rhombohedral GeTe (space group R3m), polar rhombohedral structure, in uniaxial strain normal to (0001), lateral lattice held by r²SCAN (remark: on a k-mesh that may miss the band edges) -> computed Eg at 0% strain in tension 0.59 eV, computed Eg at 1.2% strain in tension 0.59 eV, computed Eg at 3% strain in tension 0.60 eV, computed Eg at 6% strain in tension 0.60 eV, computed Eg at 9% strain in tension 0.56 eV, computed Eg at 12% strain in tension 0.53 eV
monoclinic HfO2, (Ta_Hf + La_Hf) complex, charge +1, spin 1/2, about C1 symmetry, nucleus: O with 1 O at 2.09 Å and 4 Hf at 2.21 to 2.49 Å, 2.09 Å from the atom with the most spin by PBEsol on HSE06 geometries -> ¹⁷O A_iso -52.5 MHz, anisotropic ¹⁷O hyperfine coupling constant b (A∥ = a + 2b) -63.9 MHz, ¹⁷O quadrupole coupling constant -5.71 MHz, spin-up minus spin-down electron count in the atom's Voronoi cell 0.406 electrons
polar Pca2_1 Hf0.5Zr0.5O2(001) slab between the Ti faces of two TiN(111) electrodes shorted together, 8 cation planes thick, ordered alloy, rock-salt TiN strained to fit the film, abrupt single-domain model, polarization counted from cubic fluorite, polarized from bottom to top, with one added H atom in the top electrode, one per 79 Å², neutral cell by PBEsol with a finer k-mesh on r2SCAN+rVV10 geometries (remark: not checked against measurements; the film became distorted at an interface) -> E_f of the added H vs. H2 at 0 K (uncorrected) 1.91 eV
Ga dangling bond (backed by three N) with added SH near the interface of Al2SiO5 on GaN(0001), 0.8 Å from the Al2SiO5/Ga-face GaN(0001) interface (interface 1), on the GaN side by r²SCAN (remark: one site in one model; the passivant also bonds to other atoms; its depth differs with its charge; this method missed its lab check) -> length of the S-H bond, charge +2 1.359 Å, harmonic S-H stretch wavenumber, charge state +2 2528 cm-1, anharmonic sulfur-hydrogen stretching wavenumber, charge +2 2419 cm-1, harmonic S-D stretch wavenumber at charge state +2 1815 cm-1, anharmonic ν(S-D), q = +2 1759 cm-1
SiO2(101) (α-cristobalite, 4.9 single silanols/nm²), reaction O-SiH2(NHtBu)* + O → O-SiH(NHtBu)* + OH (hydrogen abstraction by a radical; following O-H* + SiH2(NHtBu)2 → O-SiH2(NHtBu)* + tBuNH2; the grafted Si is bonded to one O of the surface), lateral cell size 1.63 nm² by r2SCAN+rVV10 -> zero-point energy correction to the reaction energy (separated reactants to separated products) -0.03 eV
AlN(0001) with 3/4 ML of F (1 ML = one per top-layer Al atom), surface Al atom (bonded to 3 N and F; 1.8 Å below the adsorbate-free surface's top heavy atom) beside intact adsorbed HF, adsorption density 1.00 nm⁻² by r2SCAN on r2SCAN+rVV10 geometries (remark: the slab has an unscreened polarization field; partly dissociated, with a bond stretched by over 18%; a bond of the surface opens) -> Bader atomic charge q(Al) in the electronic ground state 2.42 e, Bader charge on core-ionised Al, counting the hole's positive charge 2.67 e
clean Ge(001)-2×1, reaction SnH4(g) → SnH3* + H* (dissociative adsorption; SnH3 goes to the Sn atom and H to the Ge atom) at the two atoms of one dimer (bare Ge and bare Sn), 2.56 nm² cell by transition-state theory on RPBE//r2SCAN+rVV10 (remark: r2SCAN+rVV10 missed its lab check on barriers; one fragment hasn't reached its own site) -> common logarithm of the barrier-crossing frequency per free site, in s⁻¹, from the gas at 1 Torr and 300 °C 0.2, common logarithm of the barrier-crossing frequency per free site, in s⁻¹, from the gas at 1 Torr and 400 °C 0.6, common logarithm of the barrier-crossing frequency per free site, in s⁻¹, from the gas at 1 Torr and 500 °C 0.9
a-In-Zn-O (cation ratio In:Zn = 2:1), O atom (neighbours Zn at 2.00 Å (which has 4 O), Zn at 2.01 Å (4 O), In at 2.15 Å (6 O), Zn at 2.20 Å (5 O)), undefected host, quenched structure no. 2, broadening width 1 eV, energies corrected to reproduce the experimental peak in ZnO by LAK with a full core hole on r2SCAN geometries (remark: such values missed their lab check; a learned potential made the glass) -> oxygen K-edge photoabsorption onset (defined by σ reaching 0.25 Mb) 531.71 eV, intensity-weighted mean energy of the O K-edge absorption (528–548 eV) 538.21 eV, O K-edge XAS peak position (1st of 4 peaks) 533.7 eV, position of the 2nd of 4 oxygen K-edge absorption peaks 537.9 eV, energy position of peak 3 of 4 in the O K-edge absorption spectrum 541.2 eV, position of the 4th of 4 absorption peaks at the O K edge 546.3 eV
a-Si3N4 surface at coverages of 4.3 nm⁻² for NH2 and 4.3 nm⁻² for NH, etch step (*N)3SiF + HF(g) + HF(g) → (*N)2SiF2 + *NH + HF(g) (HF breaking the Si-N back bond, with a second HF as the proton's relay), site: Si, initial bonds: F 1.61 Å, N 1.74 Å, N 1.74 Å, N 1.75 Å, bond broken: 1.74 Å, cell area: 1.16 nm² by transition-state theory on HSE06-D3(BJ)//r2SCAN+rVV10 (remark: r2SCAN+rVV10 missed its lab check on barriers; a barrierless path may exist; a higher saddle may lie on the way; a lower path may exist; a proton is already shared or passed in the adsorbed state; its edge-sharing tetrahedra may be unusually reactive; one patch of a glass that a learned potential made; one site of one small amorphous model; the surface is metastable, as it has a lower form) -> log10 of the rate constant in s⁻¹ for reaction from the adsorbed state at 25 °C -27.0, log10 of the rate constant in s⁻¹ for reaction from the adsorbed state at 250 °C -9.7, log10 of the rate constant in s⁻¹ for reaction from the adsorbed state at 600 °C -0.5
(001)-oriented monoclinic HfO2 on amorphous SiO2, O atom (bonded to 1 H at 0.96 Å, 1 Si at 1.67 Å and 1 Hf at 2.43 Å; bonded to the added H; 1.0 Å into the amorphous SiO2 from the interface) at interstitial H (charge +1; 1.3 Å into the amorphous SiO2 from the interface) in a stack by r2SCAN ΔSCF on HSE06 geometries (remark: atoms' shifts narrowly missed their lab check; one small model of the interface) -> XPS binding-energy shift of O 1s from the same atom's defect-free value 3.36 eV
a Si vacancy near the interface of pseudomorphic Si0.75Ge0.25 on Si(001), 3.4 Å into the Si0.75Ge0.25 from interface 1 by TASK (remark: one site in one model; a nearby site is lower; a lower state of another sort isn't counted; the same calculation in HSE06 missed its lab check) -> 0/-2 CTL relative to the Si0.75Ge0.25 VBM 0.22 eV
Al(CH3)3 adsorbed on Rh(111) precovered with 11.9 Al per nm², 1.01 nm² cell by rev-vdW-DF2 (remark: this method missed its lab check on clean surfaces; an adsorbed state may be short-lived; the search may have missed a lower arrangement of the layer) -> adsorption energy (negative values indicate binding) -0.59 eV
the gas-phase protolysis Ti(CH3O)2Cl2 + CH3OH → Ti(CH3O)3Cl + HCl by ωB97X-D3(BJ) -> entropy of reaction at 298 K and 1 bar -21.8 J/(mol K), ZPE contribution to the enthalpy of reaction -10.9 kJ mol⁻¹
SiHCl3* → SiCl3* + H* over Si-terminated TaSi2(10-12) in the presence of 7.9 CH3O per nm², lateral cell area: 1.53 nm² by harmonic transition-state theory on optB88-vdW//rev-vdW-DF2 (remark: the same calculation in rev-vdW-DF2 missed its lab check on clean surfaces' barriers; the layer has a lower arrangement that the search missed; the surface itself rearranges; counts from the reactant's rearranged layer; the search may have missed a lower arrangement of the layer; may include a further rebuilding of the surface; the barrier may be too low, as DFT didn't follow the whole path; may be too fast, as any rise to the separated fragments isn't counted) -> log10 of the reactive sticking coefficient at 300 °C, neglecting site blocking by the layer -1.7
cubic Sc2O3 (space group Ia-3), Mg on Sc's site, on the Sc site with 6 O neighbours at a mean 2.12 Å, net spin 1 μB at charge 0 and 0 μB at charge -1, in a metastable form at charge -1 by r²SCAN (remark: the same atoms are lower as another defect; such barriers missed their lab check, and real ones can be far lower) -> classical electron capture barrier at charge 0 from the configuration coordinate diagram 2.07 eV
ferroelectric Pca2_1 Hf0.5Zr0.5O2(001) film sandwiched between W(110) electrodes under short-circuit conditions, N = 8 cation planes, ordered solid solution, bcc W coherently strained to the film, abrupt single-domain slab, P measured from cubic Fm-3m fluorite, one monolayer of Pt in place of the top electrode's first plane, polarized away from the top interface by PBEsol with a finer k-mesh on r2SCAN+rVV10 geometries (remark: the same calculation in HSE06 missed its lab check; an electrode reconstructed) -> n-type Schottky barrier with polarisation pointing away from the interface 1.96 eV, Φn (P pointing toward the interface) 1.78 eV, Schottky barrier for holes ΦBp (P away from the contact) 2.06 eV, hole injection barrier at the electrode to which the polarization points 2.24 eV
tetragonal ordered Ga0.5Al0.5Sb (space group P-4m2), point defect Ru_Ga, alloy with ordered site occupancies by r2SCAN+rVV10 -> ruthenium Bader net charge at a total defect charge of +1 -0.25 e, ruthenium Bader net charge at a total defect charge of 0 -0.25 e
amorphous In-Ga-Zn-O (In:Ga:Zn = 2:1:3), O atom (neighbours Zn at 1.97 Å (which has 4 O), In at 2.03 Å (5 O), In at 2.13 Å (6 O)), undefected host, quenched structure no. 6, broadening width 1 eV, energies corrected to reproduce the experimental peak in ZnO by LAK with a full core hole on r2SCAN geometries (remark: such values missed their lab check; a learned potential made the glass) -> oxygen K-edge photoabsorption onset (defined by σ reaching 0.25 Mb) 531.20 eV, intensity-weighted mean energy of the O K-edge absorption (528–548 eV) 538.37 eV, O K-edge XAS peak position (1st of 2 peaks) 533.9 eV, position of the 2nd of 2 oxygen K-edge absorption peaks 539.3 eV
reaction Sc(N(CH3)2)3(g) + Si2H6(g) → Sc(N(CH3)2)2(SiH3)(g) + SiH3N(CH3)2(g) by PBE0-D3(BJ)//ωB97X-D3(BJ) (remark: not checked against measurements) -> enthalpy of the singlet transition state for step 2 of 2 relative to the separated reactants at 298 K -21.8 kJ mol⁻¹
the reaction Al(acac)(CH3)* → Al(acac)* + CH3* on Al/Ru-terminated RuAl(110), acac: acetylacetonate by RPBE//rev-vdW-DF2 (remark: the top lies below the separated reactants or products) -> activation energy (Ea) relative to the adsorbed reactant state -0.46 eV
cubic InP (space group F-43m), (100) cleavage, cleaved between atomic layers 1.48 Å apart, one surface P-terminated and the other In-terminated by r²SCAN -> energy per unit area to pull the two half-crystals rigidly apart by 0.15 Å 0.061 J m-2, energy per unit area to pull the two half-crystals rigidly apart by 0.3 Å 0.229 J m-2, energy per unit area to pull the two half-crystals rigidly apart by 0.45 Å 0.481 J m-2, energy per unit area to pull the two half-crystals rigidly apart by 0.6 Å 0.793 J m-2, energy per unit area to pull the two half-crystals rigidly apart by 0.8 Å 1.259 J m-2, energy per unit area to pull the two half-crystals rigidly apart by 0.84 Å 1.355 J m-2
interstitial Si near the interface of HfO2/SiO2 on Si(001), 2.6 Å into the amorphous SiO2 from interface 1, the upper (001) face of Si against SiO2, bonded to 2 O at charge +2, bonded to 1 O + 2 Si at charge -2 by HISS (remark: one site in one model; one charge is only metastable; its depth differs with its charge; the same calculation in HSE06 missed its lab check) -> +2/+1 CTL with respect to the VBM of Si -0.61 eV
amorphous Si2N2O surface with 1.7 NH2/nm², 3.4 OH/nm² and 3.4 NH/nm², etch step (*N)(*O)2Si(OH) + H2O(g) + H2O(g) → (*N)(*O)Si(OH)2 + *OH + H2O(g) (H2O breaking the Si-O back bond, with a second H2O as the proton's relay), surface Si with pre-reaction bonds to O of 1.62, 1.63 and 1.63 Å and to N of 1.71 Å, of which the 1.63 Å one breaks, lateral cell area 1.18 nm² by r2SCAN+rVV10 (remark: its edge-sharing tetrahedra may be unusually reactive; one patch of a glass that a learned potential made; one site of one small amorphous model; the surface is metastable, as it has a lower form) -> zero-point energy correction to the reaction energy from separated reactants to separated products 0.11 eV
the product complex of the gas-phase ligand exchange TiF4 + In(CH3)3 → Ti(CH3)F3 + In(CH3)2F, singlet by ωB97X-D3(BJ) -> entropy relative to the separated reactants at 298 K and 1 bar -156.3 J/(mol K), bond length d_F–In of the additional bond between the two reacting species 2.21 Å, Mayer bond order of the extra fluorine–indium bond connecting the two reactant fragments 0.25, sum of Hirshfeld charges on the atoms of the first reactant -0.36 e